First-principles data

Compound & Symmetry & System & Functional & Remark & Result \\
\hline
Cd6S3Se2Te & Cm, #8 & uniaxially strained by -1% along [100] & PBEsol+D3(BJ) & - & calculated VBM–CBM gap 0.40 eV \\
Mg3Zn5O8 & P3m1 & P3m1 order with 38% unlike pairs & rSCAN & - & calculated VBM–CBM gap 1.93 eV \\
NbWRu2O8 & P2/m, #10 & - & PET-OMat-S (machine-learned potential) & doubtful: it relaxed to a cell whose proportions differ from the given one's by over 8%; without LO-TO splitting & highest optical phonon frequency at Γ 726 1/cm \\
Mg3Zn3W2N8 & Pm & - & PBEsol & - & shortest Mg–neighbor distance in the first coordination shell 2.054 Å; longest Mg bond length in the first coordination shell 2.113 Å \\
rutile tin dioxide & P4_2/mnm, #136 & +1.5% (110) biaxial strain, out-of-plane dimension fixed & r2SCAN & - & average nearest-neighbor distance 2.081 Å; shortest Sn–neighbor distance in the first coordination shell 2.068 Å; longest Sn bond length in the first coordination shell 2.098 Å \\
NiZnTi2O6 & R3, #146 & under uniaxial strain of -3% in the [1-100] direction, other dimensions fixed & PBEsol & - & average nearest-neighbor distance 1.884 Å; shortest Zn–neighbor distance in the first coordination shell 1.981 Å; longest Zn bond length in the first coordination shell 2.207 Å \\
BiGaSb2Te6 & R3m & - & r2SCAN+rVV10 & - & DOS near E_F (about ±0.2 eV) 0.122 states/eV per atom \\
C3Si5 & Amm2, #38 & - & PET-MAD-S 1.6 (machine-learned potential) & doubtful: it relaxed to a cell whose proportions differ from the given one's by over 8% & heat of formation 0.50 eV per atom \\